DFT results

compound	system	functional	remark	stable charge across the gap of amorphous InGaZnO4 [e]
an O vacancy near the interface of amorphous SiO2 on amorphous InGaZnO4 (model 2)	1.2 Å into the amorphous InGaZnO4 from interface 1	r2SCAN meta-GGA	one site in one model; shallow levels aren't counted; the defect moves or rebonds away from this site; a nearby site is lower; a lower structure may be missing	2
near-interface oxygen vacancy in a-Al2O3/a-InGaZnO4	2.4 Å into the a-InGaZnO4 from interface 1	HSE06 hybrid DFT	one site in one model; shallow levels aren't counted; a nearby site is lower; a lower state of another sort isn't counted; a lower structure may be missing	2
missing O atom with H added, near the boundary of amorphous HfO2 on amorphous InGaZnO4	0.0 Å into the a-HfO2 from interface 1	r2SCAN meta-GGA	one site in one model; shallow levels aren't counted; the passivant doesn't stay bonded at the defect; includes a wider rearrangement of the stack; its depth differs with its charge	3